{"formula": "one Al atom on a free-standing 1H-TaS2 monolayer with a top-bottom S vacancy pair at the closest possible separation", "xc": "rev-vdW-DF2", "remark": "not checked against measurements", "activation energy for penetration of the sheet from the site where it lands [eV]": 1.99}
{"formula": "Mg adatom on a free-standing 1H-WSe2 monolayer containing a single top-layer Se vacancy", "xc": "HSE06+rVV10 on r2SCAN+rVV10 geometries", "remark": "not checked against measurements; the top is a crossing of two electronic states", "out-of-plane diffusion barrier across the sheet from the top side, from the landing site [eV]": 4.55, "energy barrier for penetration through the sheet from below, measured from the landing site [eV]": 3.22}
{"formula": "single W atom on freestanding 1T-TiS2 monolayer with two S vacancies at nearest sites on opposite faces", "xc": "HSE06+rVV10 on r2SCAN+rVV10 geometries", "remark": "not checked against measurements; the empty opening is metastable; a trap on the path costs more to leave; assumes that the spin changes freely", "activation energy for penetration of the sheet from the site where it lands [eV]": 0.98}
{"formula": "one Pb atom on freestanding single-layer h-BN with an isolated N monovacancy", "xc": "RPBE on r2SCAN+rVV10 geometries", "remark": "not checked against measurements", "out-of-plane diffusion barrier across the sheet from the top side, from the landing site [eV]": 6.41, "energy barrier for penetration through the sheet from below, measured from the landing site [eV]": 6.41}
{"formula": "one Pd atom on free-standing monolayer 1H-MoS2 with three empty S columns about one ring", "xc": "r2SCAN+rVV10", "remark": "not checked against measurements; assumes that the spin changes freely; leaving the opening costs more", "activation energy for penetration of the sheet from the site where it lands [eV]": 1.47}
{"formula": "one Ni atom on free-standing monolayer 1H-MoS2 with two S vacancies, one in each face and as close as they can be", "xc": "r2SCAN+rVV10", "remark": "not checked against measurements; the top is a crossing of two electronic states; assumes that the spin changes freely", "activation energy for penetration of the sheet from the site where it lands [eV]": 2.20}
{"formula": "one Cr atom on free-standing monolayer 1T-ZrS2 with two S vacancies, one in each face and as close as they can be", "xc": "RPBE on r2SCAN+rVV10 geometries", "remark": "not checked against measurements; the empty opening is metastable", "activation energy for penetration of the sheet from the site where it lands [eV]": 1.15}
{"formula": "one Ca atom on free-standing monolayer 1H-MoS2 with O in place of one S of the upper face", "xc": "HSE06+rVV10 on r2SCAN+rVV10 geometries", "remark": "not checked against measurements; assumes that the spin changes freely", "out-of-plane diffusion barrier across the sheet from the top side, from the landing site [eV]": 6.11, "energy barrier for penetration through the sheet from below, measured from the landing site [eV]": 5.19}
{"formula": "one Mo atom on free-standing pristine graphene sheet under 2% biaxial tension", "xc": "rev-vdW-DF2 on r2SCAN+rVV10 geometries", "remark": "not checked against measurements; assumes that the spin changes freely", "activation energy for penetration of the sheet from the site where it lands [eV]": 5.57}
{"formula": "isolated Rh atom on free-standing monolayer 1H-MoS2 stretched biaxially by 4%, with two closest-spaced S vacancies on opposite faces", "xc": "rev-vdW-DF2 on r2SCAN+rVV10 geometries", "remark": "not checked against measurements; may not be converged; leaving the opening costs more", "activation energy for penetration of the sheet from the site where it lands [eV]": 0.44, "out-of-plane migration barrier through the layer, starting at the deepest site [eV]": 0.41}
{"formula": "one Pt atom on free-standing monolayer 1H-MoS2 with three empty S columns about one ring", "xc": "rev-vdW-DF2 on r2SCAN+rVV10 geometries", "remark": "not checked against measurements; assumes that the spin changes freely; leaving the opening costs more", "activation energy for penetration of the sheet from the site where it lands [eV]": 0.70}
{"formula": "Y/1T-HfSe2 monolayer with one upper-face Se monovacancy (one Y atom, no substrate)", "xc": "HSE06+rVV10 on r2SCAN+rVV10 geometries", "remark": "not checked against measurements; may not be converged; assumes that the spin changes freely", "out-of-plane diffusion barrier across the sheet from the top side, from the landing site [eV]": 2.31, "energy barrier for penetration through the sheet from below, measured from the landing site [eV]": 1.95}
{"formula": "one Na atom on substrate-free graphene with a V6 hole (one C6 ring removed) and one H attached to each of its 6 rim atoms", "xc": "RPBE on r2SCAN+rVV10 geometries", "remark": "not checked against measurements", "activation energy for penetration of the sheet from the site where it lands [eV]": 0.91}
{"formula": "one Sn atom on free-standing monolayer 1H-WS2 with two neighbouring S vacancies in the upper face", "xc": "HSE06+rVV10 on r2SCAN+rVV10 geometries", "remark": "not checked against measurements; assumes that the spin changes freely", "out-of-plane diffusion barrier across the sheet from the top side, from the landing site [eV]": 5.94, "energy barrier for penetration through the sheet from below, measured from the landing site [eV]": 3.94}
{"formula": "single-atom Pt on a suspended graphene monolayer with a 21.8° misorientation tilt grain boundary built from pentagons and heptagons", "xc": "HSE06+rVV10 on r2SCAN+rVV10 geometries", "remark": "not checked against measurements; assumes that the spin changes freely", "activation energy for penetration of the sheet from the site where it lands [eV]": 5.63}
{"formula": "K adatom on a free-standing 1H-MoSe2 monolayer containing a single top-layer Se vacancy", "xc": "r2SCAN+rVV10", "remark": "not checked against measurements", "out-of-plane diffusion barrier across the sheet from the top side, from the landing site [eV]": 7.86, "energy barrier for penetration through the sheet from below, measured from the landing site [eV]": 7.40}
{"formula": "Bi single atom on pristine 1T-phase ZrS2 monolayer, free-standing", "xc": "HSE06+rVV10 on r2SCAN+rVV10 geometries", "remark": "not checked against measurements; may not be converged", "activation energy for penetration of the sheet from the site where it lands [eV]": 3.52}
{"formula": "one Ga atom on free-standing monolayer h-BN with an isolated B vacancy, rim-substituted by 3 O atoms", "xc": "RPBE on r2SCAN+rVV10 geometries", "remark": "not checked against measurements", "activation energy for penetration of the sheet from the site where it lands [eV]": 3.28}
{"formula": "one Ni atom on free-standing graphene with a 21.8° tilt boundary of pentagons and heptagons", "xc": "rev-vdW-DF2 on r2SCAN+rVV10 geometries", "remark": "not checked against measurements", "activation energy for penetration of the sheet from the site where it lands [eV]": 3.77}
{"formula": "one Ag atom on free-standing pristine monolayer InSe", "xc": "RPBE on r2SCAN+rVV10 geometries", "remark": "not checked against measurements", "activation energy for penetration of the sheet from the site where it lands [eV]": 1.20}
{"formula": "Mo/1T-HfSe2 monolayer with one upper-face Se monovacancy (one Mo atom, no substrate)", "xc": "HSE06+rVV10 on r2SCAN+rVV10 geometries", "remark": "not checked against measurements", "out-of-plane diffusion barrier across the sheet from the top side, from the landing site [eV]": 1.66, "energy barrier for penetration through the sheet from below, measured from the landing site [eV]": 1.91}
{"formula": "Y adatom (single atom) on defect-free freestanding graphene", "xc": "rev-vdW-DF2 on r2SCAN+rVV10 geometries", "remark": "not checked against measurements; assumes that the spin changes freely", "activation energy for penetration of the sheet from the site where it lands [eV]": 8.45}
{"formula": "single Na adatom on a free-standing pristine GaSe monolayer", "xc": "r2SCAN+rVV10", "remark": "not checked against measurements", "activation energy for penetration of the sheet from the site where it lands [eV]": 1.54}
{"formula": "one Li adatom on unsupported graphene with one missing C atom, under 6% biaxial tension", "xc": "r2SCAN+rVV10", "remark": "not checked against measurements; leaving the opening costs more", "activation energy for penetration of the sheet from the site where it lands [eV]": 1.15}